non-crystalline InGaZnO<sub>4</sub> formed by cooling at 270 kelvin per picosecond, O atom (bonded to 2 Ga and 1 Zn; to 2 Ga and 2 Zn without the defect; 3.69 Å from the defect) at interstitial H (charge +1; as a hydroxyl; nearest metals Ga at 2.5 Å, Zn at 2.5 Å, Ga at 2.7 Å, Ga at 3.4 Å and In at 3.4 Å) by r²SCAN (remark: not checked against measurements; a learned potential made the glass; without the cell's charged background, about 0.2 eV higher per unit of positive charge; with the core hole its sign may differ) → initial-state O 1s binding-energy shift (relative to its element's mean in the defect-free film) 0.01 eV, initial-state O 1s binding-energy shift (relative to the same atom without the defect) 0.15 eV